Computed values

gas-phase reaction SiCl4 + NH3 → SiCl3(NH2) + HCl / ωB97M(2)//PBE0-D3(BJ) / reaction enthalpy at 298 K 14.0 kJ/mol
gas-phase reaction Al(dmap)Cl2 → Al(CH3)Cl2 + CH3N(CH3)CH2CHO, dmap: 1-dimethylamino-2-propoxide / ωB97M-V//PBE0-D3(BJ) in PySCF (remark: not checked against measurements) / reaction enthalpy at 298 K 300.6 kJ/mol
the gas-phase reaction Zr(NEtMe)4 → ZrH(NEtMe)3 + MeN=CHMe / PBE0-D3(BJ) (remark: not checked against measurements) / reaction enthalpy at 298 K 170.9 kJ/mol / reaction entropy at 298 K and 1 bar 165 J/(mol K)
gas-phase reaction BMe3 + HF → BMe2F + CH4 / CCSD(T)//PBE0-D3(BJ) / reaction enthalpy at 298 K -148.9 kJ/mol